First-principles data

When As2 Ga2 In1 P1 [P3m1] (biaxial ε∥ = +1.5%, (0001) plane) is calculated with DFT-r2SCAN, the E(ε) − E(0) is 4.872 meV/atom and the half-trace of the in-plane stress tensor (compression negative) is 2.209 GPa.
We ran BEEF-vdW on Ge3 In4 Pb1 Te4 [Pm] (biaxial ε∥ = +0.75%, (001) plane) and found that its E(ε) − E(0) is 0.711 meV/atom and its half-trace of the in-plane stress tensor (compression negative) is 0.469 GPa.